Formula & Symmetry & Case & Method & Remark & ΔEf [eV] \\
\hline
Cs2SrMnBr6 & P-3m1 & neutral Br monovacancy, 30-atom supercell, elemental reference states & HSE06 & doubtful: it includes the strain energy of another functional's geometry & 4.4 \\
In5GaSb6 & P1 & neutral In monovacancy (site 1 of 3), 36-atom supercell, elemental reference states & PBEsol & doubtful & 2.0 \\
Ba2Mg3Zn & R-3m & neutral Ba vacancy, 24-atom cell, from the pure elements & PBEsol & - & 1.3 \\
Hf2SnSe6 & C2/m & neutral Se interstitial, 27-atom cell, from the pure elements & rVV10 & - & 1.1 \\
Cd8SSeTe6 & Cm & neutral Cd vacancy (site 2 of 8), 32-atom cell, from the pure elements & PET-OMat-S (machine-learned potential) & - & 2.5 \\
La2Pt3IrSn4 & C222 & neutral La monovacancy, 30-atom supercell, elemental reference states & HSE06 & doubtful: it includes the strain energy of another functional's geometry & 4.5 \\
Ga8TeSe5S2 & Pm & neutral Ga monovacancy (site 5 of 8), 32-atom supercell, elemental reference states & r2SCAN+D3(BJ) & - & 2.7 \\
HfTi2C2N & I4mm & neutral C monovacancy (next to 4 Hf and 2 Ti), 30-atom supercell, elemental reference states & SevenNet-l3i5 (machine-learned potential) & - & 1.1 \\
NbIrNi4 & F-43m & neutral Nb monovacancy, 24-atom supercell, elemental reference states & PBEsol & - & 5.5 \\
MgTa2Pd9 & P4/mmm & neutral Ta monovacancy, 24-atom supercell, elemental reference states & r2SCAN & - & 2.7 \\
Al2SnTe & I-42d & neutral Al on the Te site, 32-atom supercell, elemental reference states & PBEsol & doubtful & 2.8 \\
MgCu3Zn9 & P-1 & neutral Mg on the Cu site (next to 2 Cu and 8 Zn), 26-atom supercell, elemental reference states & PBEsol & - & 0.9 \\
MgCd3S2Se2 & R3m & neutral Cd monovacancy (next to 4 Se), 32-atom supercell, elemental reference states & PET-OMat-S (machine-learned potential) & - & 3.1 \\
ScPtGe & Pnma & neutral Pt on the Ge site, 24-atom supercell, elemental reference states & PBEsol & - & 0.7 \\
SiGe & Pmmn & neutral Li interstitial defect, 32-atom cell, Ge-rich growth conditions & LDA & doubtful: it includes the strain energy of another functional's geometry & -0.1 \\
MoNiB2 & P21/m & neutral H interstitial defect, 32-atom supercell, elemental reference states & r2SCAN & - & 1.2 \\
VMo2TaS8 & Pmm2 & neutral Mo monovacancy (site 1 of 2), 24-atom supercell, elemental reference states & PBEsol & doubtful: it includes the strain energy of another functional's geometry & 5.4 \\
Zr2Se3Te & - & neutral Se vacancy (site 1 of 3) in a sheet, 36-atom cell, from the pure elements & PBEsol & - & 2.7 \\
platinum ditelluride (PtTe2) & Pa-3 & neutral Pt monovacancy, 24-atom cell, Pt-rich growth conditions & PBEsol & doubtful & 0.6 \\
Ga5AlPSb5 & P1 & neutral Al-on-Sb antisite (site 2 of 5), 24-atom cell, from the pure elements & HSE06 & doubtful: it includes the strain energy of another functional's geometry & 1.9 \\
Ca3Pd7Ag2 & C2/m & neutral Pd monovacancy (6-fold site), 36-atom supercell, elemental reference states & r2SCAN+SOC & doubtful: it includes the strain energy of another functional's geometry & 1.7 \\
Hf2CuZn6 & P-3m1 & neutral Zn on the Hf site, 27-atom supercell, elemental reference states & optB88-vdW & doubtful: it includes the strain energy of another functional's geometry & 1.5 \\
Sc4InN5 & R-3m & neutral N monovacancy (site 3 of 3), 30-atom supercell, elemental reference states & r2SCAN & - & 2.5 \\
Ga7P4As3 & Cm & neutral Ga monovacancy (site 6 of 7), 42-atom supercell, elemental reference states & r2SCAN & doubtful & 4.5 \\